[r2SCAN+rVV10 shifted to the HSE06 gap] trigonal NaMgSbCl6 [P-31c]: refractive index at 589 nm (E ⊥ c) = 2.02, n (E ∥ c, λ = 589 nm) = 1.97
[r2SCAN+U shifted to the HSE06 gap] Y2ScVO6 [R3]: refractive index at 589 nm (E ⊥ c) = 2.06, n (E ∥ c, λ = 589 nm) = 2.01
[r2SCAN+rVV10 shifted to the HSE06 gap] C2P4O4S4F4 [P2/c]: refractive index n at 589 nm for polarisation normal to (100) = 1.76, n (E ∥ c, λ = 589 nm) = 1.87, real part of the refractive index for E ∥ b at 589 nm = 1.89
[r2SCAN+U shifted to the HSE06 gap] CrSb3(PO4)6 [R3]: refractive index at 589 nm (E ⊥ c) = 1.68, n (E ∥ c, λ = 589 nm) = 1.66
[r2SCAN shifted to the HSE06 gap] triclinic Tl2RuBr2F4 [P-1]: 589 nm refractive index along an indicatrix axis inclined at 59° to b = 1.51, principal index of refraction at λ = 589 nm with vibration direction 18° from c = 1.92, refractive index at 589 nm for light polarized at 33° to a = 2.17
[r2SCAN shifted to the HSE06 gap] triclinic BiAu5S4 [P-1]: principal index of refraction at λ = 589 nm with vibration direction 24° from c = 3.53, refractive index at 589 nm for light polarized at 34° to a = 3.70, 589 nm refractive index along an indicatrix axis inclined at 34° to b = 4.02
[r2SCAN+rVV10 shifted to the HSE06 gap] orthorhombic RbTl3I4 [Cmmm]: refractive index n along [100] at λ = 589 nm = 2.32, real part of the refractive index for E ∥ b at 589 nm = 2.33, n (E ∥ c, λ = 589 nm) = 2.33
[r2SCAN shifted to the HSE06 gap] orthorhombic SrGeOS [Pbcm]: refractive index n along [100] at λ = 589 nm = 2.32, real part of the refractive index for E ∥ b at 589 nm = 2.24, n (E ∥ c, λ = 589 nm) = 2.21
[r2SCAN+rVV10 shifted to the HSE06 gap] LaCuPCl [R-3m]: refractive index at 589 nm (E ⊥ c) = 3.78, n (E ∥ c, λ = 589 nm) = 3.74
[r2SCAN+rVV10 shifted to the HSE06 gap] rhombohedral Na4DyEr3Se8 [R-3m]: refractive index at 589 nm (E ⊥ c) = 2.58, n (E ∥ c, λ = 589 nm) = 2.40
[r2SCAN shifted to the HSE06 gap] scheelite-type LiBiF4: refractive index at 589 nm (E ⊥ c) = 1.70, n (E ∥ c, λ = 589 nm) = 1.72
[r2SCAN+rVV10 shifted to the HSE06 gap] triclinic C13H8ClNO3 [P-1]: principal refractive index at 589 nm (axis close to the bc-plane normal) = 1.54, principal index of refraction at λ = 589 nm with vibration direction 40° from c = 2.07, principal index of refraction at λ = 589 nm with vibration direction 51° from c = 2.32
[r2SCAN+rVV10 shifted to the HSE06 gap] monoclinic palladium selenite (PdSeO3) [C2/m]: refractive index at 589 nm for light polarized at 51° to a = 2.11, principal index of refraction at λ = 589 nm with vibration direction 23° from c = 2.22, real part of the refractive index for E ∥ b at 589 nm = 2.46
[r2SCAN+rVV10 shifted to the HSE06 gap] tetragonal lead tin fluoride: refractive index at 589 nm (E ⊥ c) = 2.02, n (E ∥ c, λ = 589 nm) = 1.92
[r2SCAN shifted to the HSE06 gap] Cd3SiO5 [P4/nmm]: refractive index at 589 nm (E ⊥ c) = 1.99, n (E ∥ c, λ = 589 nm) = 1.98
[r2SCAN+rVV10 shifted to the HSE06 gap] NaAuBr4 [P21/c]: real part of the refractive index for E ∥ b at 589 nm = 2.34, refractive index at 589 nm for light polarized at 25° to a = 2.75, principal index of refraction at λ = 589 nm with vibration direction 53° from c = 2.90
[r2SCAN shifted to the HSE06 gap] monoclinic KPuO4 [C2/c]: principal index of refraction at λ = 589 nm with vibration direction 48° from c = 2.02, refractive index at 589 nm for light polarized at 32° to a = 2.25, real part of the refractive index for E ∥ b at 589 nm = 2.25
[r2SCAN shifted to the HSE06 gap] Sr3LaTa3O12 [R3m]: refractive index at 589 nm (E ⊥ c) = 2.14, n (E ∥ c, λ = 589 nm) = 2.08
[r2SCAN shifted to the HSE06 gap] Sr2CdIrO6 [C2/m]: refractive index at 589 nm for light polarized at 17° to a = 2.67, 589 nm refractive index along an indicatrix axis inclined at 58° to b = 2.81, 589 nm refractive index along an indicatrix axis inclined at 34° to b = 3.07
[r2SCAN+rVV10 shifted to the HSE06 gap] orthorhombic HfGeTe3 [Pnma]: refractive index n along [100] at λ = 589 nm = 4.53, real part of the refractive index for E ∥ b at 589 nm = 2.94, n (E ∥ c, λ = 589 nm) = 4.01
[r2SCAN shifted to the HSE06 gap] monoclinic disodium hydrogen phosphate (Na2HPO4) [P21]: principal index of refraction at λ = 589 nm with vibration direction 27° from c = 1.50, real part of the refractive index for E ∥ b at 589 nm = 1.51, refractive index at 589 nm for light polarized at 53° to a = 1.56; vs lab value: Na2HPO4 (P21/m): refractive index = 1.499 (at 589 nm, middle principal value)
[r2SCAN+rVV10 shifted to the HSE06 gap] triclinic Bi2AlSe2BrCl4 [P-1]: n (λ = 589 nm, E nearly ⊥ ab) = 2.51, refractive index at 589 nm for light polarized at 18° to a = 2.78, real part of the refractive index for E ∥ b at 589 nm = 2.94
[r2SCAN shifted to the HSE06 gap] Cs2Ga2Sb2O7 [P-3m1]: refractive index at 589 nm (E ⊥ c) = 1.85, n (E ∥ c, λ = 589 nm) = 1.79
[r2SCAN+rVV10 shifted to the HSE06 gap] NbSeSBr2 [P-1]: principal index of refraction at λ = 589 nm with vibration direction 15° from c = 2.61, 589 nm refractive index along an indicatrix axis inclined at 58° to b = 2.75, refractive index at 589 nm for light polarized at 23° to a = 2.85